Simulation summary

Au3 In1 in Pmmn, in the setting with a < b / PBEsol (remark: not checked against measurements) / Sharvin conductance per unit area through the (111) plane 0.809 ×10¹⁵ S/m² / ballistic conductance per area, mean over all planes 0.801 ×10¹⁵ S/m²
Cd1 Ge1 Li2 in Fm3̄m, structure optimized with r2SCAN / r2SCAN (remark: the lattice has imaginary phonons at 295 K in one or more functionals) / Sharvin conductance per unit area through the (001) plane 0.584 ×10¹⁵ S/m² / Sharvin conductance per unit area through the (110) plane 0.642 ×10¹⁵ S/m² / Sharvin conductance per unit area through the (111) plane 0.647 ×10¹⁵ S/m²
Nb1 P1 S1 in Immm, r2SCAN-optimized geometry with lattice parameters a < b < c / r2SCAN with spin–orbit coupling / Sharvin conductance per unit area through the (001) plane 0.188 ×10¹⁵ S/m² / Sharvin conductance per unit area through the (100) plane 0.358 ×10¹⁵ S/m² / Sharvin conductance per unit area through the (010) plane 0.347 ×10¹⁵ S/m² / Sharvin conductance per unit area through the (110) plane 0.377 ×10¹⁵ S/m² / Sharvin conductance per unit area through the (101) plane 0.352 ×10¹⁵ S/m² / Sharvin conductance per unit area through the (011) plane 0.344 ×10¹⁵ S/m²
Mg2 Ni3 P1 in R3̄m / LAK (remark: not checked against measurements) / Sharvin conductance per unit area through the (0001) plane 1.00 ×10¹⁵ S/m² / Sharvin conductance per unit area through the (101̄0) plane 0.521 ×10¹⁵ S/m² / Sharvin conductance per unit area through the (112̄0) plane 0.505 ×10¹⁵ S/m² / Sharvin conductance per unit area through the (101̄1) plane 0.564 ×10¹⁵ S/m² / ballistic conductance per area, mean over all planes 0.698 ×10¹⁵ S/m²
Ge1 Rh2 in Pnma, crystal structure from r2SCAN, cell edges b, a, c in order of increasing length / HSE06 / Sharvin conductance per unit area through the (111) plane 0.443 ×10¹⁵ S/m²
Lu2 Pt1 in Pnma, crystal structure from r2SCAN, cell edges b, a, c in order of increasing length / r2SCAN / Sharvin conductance per unit area through the (001) plane 0.343 ×10¹⁵ S/m² / Sharvin conductance per unit area through the (100) plane 0.230 ×10¹⁵ S/m² / Sharvin conductance per unit area through the (010) plane 0.434 ×10¹⁵ S/m² / Sharvin conductance per unit area through the (110) plane 0.383 ×10¹⁵ S/m² / Sharvin conductance per unit area through the (101) plane 0.272 ×10¹⁵ S/m² / Sharvin conductance per unit area through the (011) plane 0.406 ×10¹⁵ S/m²
Ru9 Sb8 Zn7 in Fm3̄m, structure optimized with r2SCAN / HSE06 / Sharvin conductance per unit area through the (001) plane 0.173 ×10¹⁵ S/m² / Sharvin conductance per unit area through the (110) plane 0.172 ×10¹⁵ S/m² / Sharvin conductance per unit area through the (111) plane 0.177 ×10¹⁵ S/m²
Bi3 Rh1 in Pnma, crystal structure from r2SCAN, cell edges b, a, c in order of increasing length / LAK (remark: without dispersion, so weakly bound layers or chains may lie too far apart) / Sharvin conductance per unit area through the (001) plane 0.281 ×10¹⁵ S/m² / Sharvin conductance per unit area through the (100) plane 0.249 ×10¹⁵ S/m² / Sharvin conductance per unit area through the (010) plane 0.418 ×10¹⁵ S/m² / Sharvin conductance per unit area through the (110) plane 0.396 ×10¹⁵ S/m² / Sharvin conductance per unit area through the (101) plane 0.271 ×10¹⁵ S/m² / Sharvin conductance per unit area through the (011) plane 0.402 ×10¹⁵ S/m²
hcp Zn in P63/mmc / r2SCAN with spin–orbit coupling (remark: not checked against measurements) / Sharvin conductance per unit area through the (0001) plane 0.837 ×10¹⁵ S/m² / Sharvin conductance per unit area through the (101̄0) plane 0.709 ×10¹⁵ S/m² / Sharvin conductance per unit area through the (112̄0) plane 0.758 ×10¹⁵ S/m² / Sharvin conductance per unit area through the (101̄1) plane 0.767 ×10¹⁵ S/m² / ballistic conductance per area, mean over all planes 0.794 ×10¹⁵ S/m²
Mo1 Pt1 in Pmma, crystal structure from r2SCAN, cell edges b, a, c in order of increasing length / PBEsol / Sharvin conductance per unit area through the (111) plane 0.884 ×10¹⁵ S/m²
Ag1 O1 in P4₂/mmc, structure optimized with r2SCAN / HSE06 / Sharvin conductance per unit area through the (001) plane 0.449 ×10¹⁵ S/m² / Sharvin conductance per unit area through the (100) plane 0.309 ×10¹⁵ S/m² / Sharvin conductance per unit area through the (110) plane 0.324 ×10¹⁵ S/m² / Sharvin conductance per unit area through the (101) plane 0.382 ×10¹⁵ S/m² / Sharvin conductance per unit area through the (111) plane 0.367 ×10¹⁵ S/m²
Ge4 Y5 in Cmce, r2SCAN-relaxed structure, b < c < a / HSE06 / Sharvin conductance per unit area through the (001) plane 0.262 ×10¹⁵ S/m² / Sharvin conductance per unit area through the (100) plane 0.0570 ×10¹⁵ S/m² / Sharvin conductance per unit area through the (010) plane 0.259 ×10¹⁵ S/m² / Sharvin conductance per unit area through the (110) plane 0.230 ×10¹⁵ S/m² / Sharvin conductance per unit area through the (101) plane 0.236 ×10¹⁵ S/m² / Sharvin conductance per unit area through the (011) plane 0.266 ×10¹⁵ S/m²
Ca1 Ga2 Ni1 in Cmcm, structure optimized with r2SCAN, axes chosen so that b > c > a / PBEsol / Sharvin conductance per unit area through the (111) plane 0.623 ×10¹⁵ S/m²
L12 ZrIr3 in Pm-3m, r2SCAN structure / r2SCAN / Sharvin conductance per unit area through the (001) plane 0.904 ×10¹⁵ S/m² / Sharvin conductance per unit area through the (110) plane 0.878 ×10¹⁵ S/m² / Sharvin conductance per unit area through the (111) plane 0.889 ×10¹⁵ S/m²
Ru1 Sb3 Zr5 in P6₃/mcm, structure optimized with r2SCAN / r2SCAN / Sharvin conductance per unit area through the (0001) plane 0.468 ×10¹⁵ S/m² / Sharvin conductance per unit area through the (101̄0) plane 0.310 ×10¹⁵ S/m² / Sharvin conductance per unit area through the (112̄0) plane 0.312 ×10¹⁵ S/m² / Sharvin conductance per unit area through the (101̄1) plane 0.422 ×10¹⁵ S/m²
α-W, structure optimized with r2SCAN / HSE06 / Sharvin conductance per unit area through the (001) plane 0.796 ×10¹⁵ S/m² / Sharvin conductance per unit area through the (110) plane 0.713 ×10¹⁵ S/m² / Sharvin conductance per unit area through the (111) plane 0.750 ×10¹⁵ S/m²